crystal & symmetry & case & method & remark & result \\
\hline
missing O atom with N added, near the boundary of amorphous HfO$_{2}$ on amorphous SiO$_{2}$ (model 2) & - & in the amorphous HfO$_{2}$, 1.0 Å away from interface 1 & DFT (r2SCAN) & one site in one model; a lower structure may be missing; not checked against measurements & E$_{b}$(N) at constant q = +2 (vs. free N atom, E$_{b}$ > 0 means bound) 2.22 eV; binding energy of N relative to a free N atom (positive if bound), Fermi level at midgap of amorphous HfO$_{2}$ 5.45 eV \\
Al diffusion along the Σ13 (320)[001] symmetric tilt grain boundary in fcc Cu & - & - & DFT-PBEsol & the same calculation in r2SCAN missed its lab check & activation energy for diffusion along [001] (including any defect formation energy) 0.99 eV; activation energy for diffusion along [2$\bar{3}$0] (including any defect formation energy) 1.61 eV; change in diffusion activation energy from bulk to boundary (direction of lowest activation energy) -1.00 eV; Q$_{gb}$,min − Q$_{bulk}$ + E$_{seg}$ -1.24 eV \\
ordered Hf$_{0.5}$Zr$_{0.5}$O$_{2}$ & Pc & vacancy–tungsten complex (Vac$_{\mathrm{O}}$–W$_{\mathrm{Hf}}$), polar orthorhombic phase, Hf and Zr in alternate (001) planes, charge 0, spin 1, on the O site with 2 Hf and 2 Zr at a mean 2.19 Å, about C1 symmetry, nucleus: W with 6 O at 2.07 to 2.17 Å, part of the defect and with the most spin & DD-PBE0 on HSE06 geometries & - & Voronoi spin population of the atom 1.602 electrons \\
the aqueous reaction HF + Ge(GeH3)3(OGeH3) → GeF(GeH3)2(OGeH3) + GeH4 & - & undissociated molecules at 1 mol/L in pure water, no explicit solvent & r2SCAN-D4/SMD//B3LYP-D4 & checked against only a few measurements; the continuum hydrates HF too weakly & reaction free energy at 25 °C -48.0 kJ mol⁻¹ \\
2×1-reconstructed Si(100) slab with both atoms of every dimer singly H-terminated & - & Mn atom (in C7H9Mn; bonded to 5 C, and to Si of the surface) of the adsorbed product of the step Si-H* + Mn(EtCp)2 → Si-Mn(EtCp)* + EtCpH, surface coverage 0.85 nm⁻² & r2SCAN ΔSCF on r2SCAN+rVV10 geometries & not checked against measurements; the free molecule's spin state is unsure; the product may have lower forms; less sure, as electrons probably drifted into a level that the hole pulls down; about the mean of a spin-split line; less sure for a transition metal in a compound & core-level Mn 2p3/2 binding-energy shift (relative to Mn bonded to 8 C in gaseous Mn(MeCp)(CO)3) -0.64 eV; final-state (screening) part of the Mn 2p3/2 shift (relative to Mn bonded to 8 C in gaseous Mn(MeCp)(CO)3) -0.81 eV \\
gallium nitride & - & indium–fluorine complex (In$_{\mathrm{Ga}}$–F$_{\mathrm{N}}$), charge +1, spin 1/2, about Cs symmetry, nucleus: In with 3 N at 2.12 Å, part of the defect and with the most spin & r2SCAN on HSE06 geometries & this charge is never the stable one & quadrupolar coupling constant C$_{Q}$ of ¹¹⁵In 229 MHz; Voronoi spin population of the atom 0.311 electrons \\
HI(ads) → H(ads) + I(ads) over Ru(0001) at 2.0 nm⁻² CH$_{2}$CHCHCH$_{2}$ precoverage & - & slab cell with a surface area of 1.02 nm² & rev-vdW-DF2 & this method missed its lab check on clean surfaces' barriers & energy barrier for the surface reaction from the adsorbed initial state 0.13 eV; activation energy of the reverse reaction from the separately adsorbed products 2.53 eV \\
amorphous In-Zn oxide (In:Zn = 5:1) & - & mean spectrum of 8 random O atoms, defect-free, quenched sample 5, 1 eV broadening, energy scale calibrated to ZnO's measured peak & r2SCAN with half a core hole & not checked against measurements; a learned potential made the glass & cross section at the 1st of 2 maxima in the O K-edge NEXAFS spectrum 1.05 Mb; σ$_{abs}$ at O K-edge peak 2 of 2 0.77 Mb \\
interstitial O near the interface of SiO2 on Si(001) (model 3) & - & 6.7 Å into the Si from interface 2, bonded to 2 Si at charge 0 & DFT (r2SCAN) & one site in one model; shallow levels aren't counted & stable charge state throughout the Si band gap 0.00 e \\
dissociation of adsorbed MoO(OH)Br$_{2}$ into adsorbed MoOBr$_{2}$ and OH on the Si-terminated Mo$_{5}$Si$_{3}$(110) surface & - & - & r2SCAN+rVV10//rev-vdW-DF2 & the same calculation in rev-vdW-DF2 missed its lab check & energy barrier for the surface reaction from the adsorbed initial state 0.40 eV \\
loss of one H atom from adsorbed CH$_{3}$CH$_{2}$CH$_{2}$C to the Al/Ru-terminated RuAl(110) surface, leaving CH$_{3}$CH$_{2}$CHC* and H* & - & - & optB88-vdW//rev-vdW-DF2 & not checked against measurements & ΔE$_{r}$ (each adsorbed species calculated separately) 0.07 eV \\
gaseous PdCpH & - & name: (cyclopentadienyl)hydridopalladium & binary-encounter-Bethe (BEB) theory on G0W0 levels//ωB97X-D3(BJ) & not checked against measurements & k$_{iz}$ (Maxwellian, T$_{e}$ = 2 eV) 1.1e-15 m³/s; k$_{iz}$ (Maxwellian, T$_{e}$ = 3 eV) 6.5e-15 m³/s; k$_{iz}$ (Maxwellian, T$_{e}$ = 5 eV) 3.4e-14 m³/s; k$_{iz}$ (Maxwellian, T$_{e}$ = 10 eV) 1.5e-13 m³/s \\
dissociation of adsorbed CH$_{3}$CH(CH$_{3}$)OH to adsorbed CH$_{3}$CH(CH$_{3}$)O and H on Mo(110) with 2.3 preadsorbed acetylacetonate ligands per nm² & - & 1.75 nm² cell, acac: acetylacetonate & harmonic transition-state theory on RPBE//rev-vdW-DF2 & the layer has a lower arrangement that the search missed; may be too fast, as any rise to the separated fragments isn't counted; the reactant is unbound in this method, so this means little & decadic logarithm of the forward rate coefficient in s⁻¹ at 200 °C 13.0; decadic logarithm of the forward rate coefficient in s⁻¹ at 300 °C 13.1; decadic logarithm of the forward rate coefficient in s⁻¹ at 400 °C 13.1 \\
prereaction complex for the ligand exchange Ti(C$_{2}$H$_{5}$)$_{2}$F$_{2}$(g) + Zn(C$_{2}$H$_{5}$)$_{2}$(g) → Ti(C$_{2}$H$_{5}$)$_{3}$F(g) + Zn(C$_{2}$H$_{5}$)F(g) & - & spin-zero state & ωB97X-D3(BJ) & - & distance between the Ti and F atoms whose bond is broken in the reaction 1.78 Å; Ti-F Mayer bond order (bond broken by the reaction) 0.88; distance between the Zn and C atoms whose bond is broken in the reaction 1.96 Å; Zn-C Mayer bond order (bond broken by the reaction) 0.94; Ti–C separation for the bond created by the reaction 3.39 Å; MBO(Ti–C) for the bond formed during the reaction 0.04 \\
aluminum nitride & - & carbon–carbon complex (C$_{\mathrm{N}}$–C$_{\mathrm{N}}$), charge -1, spin 1/2, about Cs symmetry, nucleus: N with 4 Al at 1.88 to 1.92 Å, 3.08 Å from the atom with the most spin, mean of 2 alike & r2SCAN on HSE06 geometries & - & C$_{Q}$(¹⁴N) -0.06 MHz; Voronoi spin population of the atom 0.025 electrons \\
hydroxylated monoclinic ZrO2(001), with 7.5 bridging OH per nm² & - & band of the bend of OH bonded to two Zr (the 3rd highest in wavenumber of 4 such; 3 modes per cell) at the reacting site before the step O-H* + SiMe3(NMe2) → O-SiMe3* + HNMe2, 1.1 nm² cell & r2SCAN+rVV10 & such values missed their lab check in r2SCAN+rVV10; less sure, as it couples to atoms that were held & lower end of the band's harmonic frequency range 570 cm⁻¹; maximum harmonic wavenumber among the band's modes 586 cm⁻¹ \\